DFT (PBE) gives Pd$_{3}$Ir$_{2}$PtGe$_{3}$ [Pm] (remark: doubtful: it includes the strain energy of another functional's geometry) a ΔE$_{f}$ of -0.30 eV per atom. DFT (PBEsol) gives ordered CoAs$_{0.5}$Sb$_{0.5}$ [Cm] a shortest interatomic distance of 2.303 angstrom. DFT (PBEsol) predicts that a (10-10)-oriented film of ordered Ga$_{0.5}$Al$_{0.5}$ (t$_{film}$ ≈ 8 Å, surface ∥ parent {211}_cubic, outermost Al → Sn) has a work function of 4.06 eV. DFT-LDA gives Co$_{2}$AlFe [P4/mmm] a calculated band gap of 0.00 eV.